First-principles data

* MnRh2ZnSb (P4/nmm), (001) surface: RPBE adsorption energy of O by RPBE 0.95 eV, adsorption energy of CO by RPBE -0.68 eV, adsorption energy of O less that of CO by RPBE 1.64 eV
* Mn2FeN3 (P63/mmc), (0001) surface: RPBE adsorption energy of O by RPBE 1.31 eV
* (010)-oriented Mo$_3$GaSi$_5$ surface (Fmm2): RPBE adsorption energy of O by RPBE -0.54 eV, adsorption energy of C by RPBE 1.93 eV, adsorption energy of C less that of O by RPBE 2.47 eV
* (112)-oriented PtCdZn$_2$ surface (I4/mmm), slab: large: RPBE adsorption energy of O by RPBE 0.32 eV, adsorption energy of CO by RPBE -0.64 eV, adsorption energy of O less that of CO by RPBE 0.97 eV